Calculated properties

Crystal; Space group; Case; Theory; Remark; Result
orthorhombic CaAlO(BO3); Ccc2, orthorhombic; hole self-trapping; r2SCAN; -; "polaron binding energy 1.17 eV; height of the level above the top of the valence band 2.64 eV; lattice distortion energy 1.47 eV; migration barrier 0.21 eV"
monoclinic Hf2TeS6; C2/m, monoclinic; electron trapped by its own lattice distortion; r2SCAN+rVV10; no self-trapped carrier was found; polaron binding energy 0.00 eV
tetragonal Ga2Te5; I4/m, tetragonal; hole self-trapping; r2SCAN+rVV10; no self-trapped carrier was found; polaron binding energy 0.00 eV
CaZnF4; I41/a; self-trapped hole; r2SCAN; -; "polaron binding energy 1.55 eV; height of the level above the top of the valence band 4.54 eV; lattice distortion energy 2.99 eV"
rhombohedral Li4Ta3NbO12; R3, rhombohedral; hole self-trapping; r2SCAN; -; "polaron binding energy 0.77 eV; height of the level above the top of the valence band 2.12 eV; lattice distortion energy 1.35 eV; migration barrier 0.15 eV"
cubic Ca2AuSb; Fm-3m, cubic; electron trapped by its own lattice distortion; r2SCAN+rVV10; no self-trapped carrier was found; polaron binding energy 0.00 eV
tetragonal Ca2ZnN2; I4/mmm, tetragonal; electron trapped by its own lattice distortion; r2SCAN; no self-trapped carrier was found; polaron binding energy 0.00 eV
tetragonal scheelite BiVO4; I4_1/a, tetragonal; hole self-trapping; r2SCAN; no self-trapped carrier was found; polaron binding energy 0.00 eV
BaGe2As2; P42mc; self-trapped hole; r2SCAN+rVV10; no self-trapped carrier was found; polaron binding energy 0.00 eV
double perovskite La2MgGeO6; -; hole self-trapping; r2SCAN; -; "polaron binding energy 0.45 eV; height of the level above the top of the valence band 1.69 eV; lattice distortion energy 1.24 eV"
cubic ordered Mg0.25Cd0.75S; P-43m, cubic; hole self-trapping; r2SCAN+rVV10; no self-trapped carrier was found; polaron binding energy 0.00 eV
rhombohedral Bi3ScO6; R-3, rhombohedral; hole self-trapping; r2SCAN; -; "polaron binding energy 0.35 eV; height of the level above the top of the valence band 1.15 eV; lattice distortion energy 0.80 eV; migration barrier 0.12 eV"